Simulation summary

- RbV$_2$O$_5$ (Pmmn): MACE-MPA-0 (machine-learned potential) lowest ω$_{opt}$(Γ) (< 0 if imaginary) 52.95 cm-1
- SnSiO$_4$ (Cc): MACE-MPA-0+D3(BJ) (machine-learned potential) lowest ω$_{opt}$(Γ) (< 0 if imaginary) 40.89 cm-1
- HfSiC$_2$ (P6$_3$mc): DFT-r2SCAN lowest ω$_{opt}$(Γ) (< 0 if imaginary) 51.17 cm-1
- CuAu-ordered Ga2SbAs (P-4m2), +3.38% shear strain between [110] and [001]: DFT (LDA) lowest ω$_{opt}$(Γ) (< 0 if imaginary) 61.43 cm-1
- α-quartz SiO$_2$ (P3$_2$21), under uniaxial strain of +1% in the [1$\bar{1}$00] direction: CHGNet 0.3.0+D3(BJ) (machine-learned potential) lowest ω$_{opt}$(Γ) (< 0 if imaginary) 124.8 cm-1
- W2Mo2GeSi7 (Pm): MACE-MPA-0 (machine-learned potential) lowest ω$_{opt}$(Γ) (< 0 if imaginary) 123.0 cm-1
- GeSi$_2$ (P3m1), under uniaxial strain of -2% in the [0001] direction: DFT-PBEsol lowest ω$_{opt}$(Γ) (< 0 if imaginary) 67.70 cm-1
- SeS$_2$ (C2): PBE+D3(BJ) lowest ω$_{opt}$(Γ) (< 0 if imaginary) 80.79 cm-1, mean electronic dielectric constant ε$_∞$ 8.920